formula & case & functional & remark & result \\
\hline
SiO$_{2}$ on polar-face GaN & O atom (bonded to 2 Si at 1.60 to 1.64 Å with an angle of 157°; 2.2 Å from the defect's centre; 3.1 Å into the amorphous SiO2 from the interface at the Ga face (0001) of GaN) at an O vacancy (charge 0; 2.5 Å into the amorphous SiO2 from the interface at the Ga face (0001) of GaN) in a stack & HSE06 ΔSCF & atoms' shifts narrowly missed their lab check; one small model of the interface & ΔBE (O 1s, same atom, with defect minus without) -0.16 eV \\
clean GaAs(110) & O atom (bonded to O, and to As of the surface) of intact adsorbed O2, areal coverage of 0.74 per square nanometer & HSE06 ΔSCF on r2SCAN+rVV10 geometries & not checked against measurements; a bond of the surface opens; less sure, as electrons probably drifted into a level that the hole pulls down & O 1s binding energy shift relative to O bonded to 2 H in gas-phase H$_{2}$O -3.10 eV \\
amorphous SiO$_{2}$/amorphous InGaZnO$_{4}$ heterostructure & O atom (bonded to 1 H at 0.97 Å and 2 In at 2.09 to 2.13 Å; bonded to the added H; 0.9 Å into the amorphous InGaZnO4 from the interface) at a Ga vacancy with added 2 H (charge +1; 2.1 Å into the amorphous InGaZnO4 from the interface) in a stack & r2SCAN ΔSCF on HSE06 geometries & atoms' shifts narrowly missed their lab check; one small model of the interface; includes a wider rearrangement of the stack; an unsure alignment; atoms move off their sites & ΔBE (O 1s, same atom, with defect minus without) 1.66 eV \\
silanol-terminated SiO$_{2}$ (α-cristobalite, (101) face) with 4.9 single ≡Si–OH sites per nm² & O atom (in H5O3Si2; bonded to O and Si; accepting an H bond from O) of the adsorbed product of the step O-SiH2(SiH3)* + O3 → O-SiH(SiH3)(OOOH)* (earlier: Si3H8 binds at O-H and loses SiH3 as SiH4), areal coverage of 0.61 per square nanometer & PBEsol ΔSCF on r2SCAN+rVV10 geometries & not checked against measurements; the product may have lower forms; less sure, as electrons probably drifted into a level that the hole pulls down & O 1s core-level shift with respect to O bound to another O in gaseous O$_{3}$ -3.31 eV \\
amorphous InGaZnO_x (In/Ga/Zn molar ratio 2/1/2) & O atom (neighbours Ga at 1.89 Å (which has 5 O), Zn at 1.90 Å (4 O), Zn at 1.91 Å (5 O); 3.95 Å from the defect) at an O vacancy (charge 0; the missing O was bonded to 1 In and 3 Zn; nearest metals Zn at 1.5 Å, In at 1.9 Å, Zn at 2.3 Å, Zn at 2.5 Å and Zn at 3.7 Å) & LAK ΔSCF on r2SCAN geometries & not checked against measurements; a learned potential made the glass & E$_{B}$(O 1s) − ⟨E$_{B}$(O 1s, defect-free film)⟩ -0.44 eV \\
amorphous In-Ga oxide (In:Ga = 1:5) & O atom (neighbours Ga at 1.88 Å (which has 4 O), Ga at 2.04 Å (4 O), Ga at 2.04 Å (4 O), In at 2.19 Å (6 O); 2.34 Å from the defect) at interstitial H (charge -1; as H on metal; nearest metals Ga at 1.6 Å, Ga at 1.9 Å, Ga at 2.6 Å, Ga at 2.9 Å and Ga at 3.0 Å) & r2SCAN ΔSCF & not checked against measurements; a learned potential made the glass; usually not the lowest form at this charge; without the cell's charged background, about 0.2 eV higher per unit of positive charge & E$_{B}$(O 1s) − ⟨E$_{B}$(O 1s, defect-free film)⟩ 0.23 eV \\
Si(001) with an overlayer of Al$_{2}$O$_{3}$ & O atom (bonded to 1 H at 0.98 Å and 2 Al at 1.86 to 1.93 Å; bonded to the added H; 2.3 Å into the amorphous Al2O3 from the interface) at an O vacancy with added 2 H (charge +2; 1.0 Å into the amorphous Al2O3 from the interface) in a stack & PBEsol ΔSCF on HSE06 geometries & atoms' shifts narrowly missed their lab check; one small model of the interface; includes a wider rearrangement of the stack; the passivant doesn't stay bonded at the defect & ΔBE(O 1s) vs. the interior mean of defect-free amorphous Al$_{2}$O$_{3}$ 1.84 eV; O 1s initial-state shift with respect to the average binding energy in the interior of the amorphous Al$_{2}$O$_{3}$ without the defect 1.75 eV; final-state shift ΔE$_{FS}$(O 1s) vs. the mean line inside a-Al$_{2}$O$_{3}$ without the defect 0.09 eV \\
HfO2/SiO2 on Si(110) & O atom (bonded to 1 H at 0.97 Å and 3 Hf at 2.19 to 2.37 Å; bonded to the added H; 1.1 Å into the amorphous HfO2 from the SiO2/HfO2 interface nearest the channel's lower face) at interstitial H (charge +1; 1.2 Å into the amorphous HfO2 from the SiO2/HfO2 interface nearest the channel's lower face) in a stack & PBEsol ΔSCF on HSE06 geometries & atoms' shifts narrowly missed their lab check; one small model of the interface; a final state kept from drawing electrons into an empty level & ΔBE (O 1s, same atom, with defect minus without) 2.40 eV; initial-state part of the defect-induced O 1s BE shift (same atom, with vs. without the defect) 1.62 eV; ΔE$_{B}$^final(O 1s), screening term only, vs. the same atom without the defect 0.78 eV \\